- zinc blende GaP, Ga-site Hg, charge 0, spin 1/2, about Cs symmetry, nucleus: Hg with 4 P at 2.47 to 2.54 Å, part of the defect, 2.54 Å from the atom with the most spin: HSE06 (remark: probably depends on the cell's size; sensitive to the k-mesh; the isotropic part lacks core polarization) ¹⁹⁹Hg isotropic hyperfine parameter a -424 MHz, anisotropic ¹⁹⁹Hg hyperfine constant b (A∥ = a + 2b) 65.8 MHz
- α-quartz SiO2 in P3221, Hg on Si's site, charge +1, spin 3/2, about C1 symmetry, nucleus: Hg with 2 O at 1.93 to 1.98 Å, part of the defect, 2.49 Å from the atom with the most spin: r²SCAN on HSE06 geometries (remark: a lower, rearranged state exists; the ground state is unsure; the isotropic part lacks core polarization) ¹⁹⁹Hg isotropic hyperfine parameter a -106 MHz, anisotropic ¹⁹⁹Hg hyperfine constant b (A∥ = a + 2b) -21.7 MHz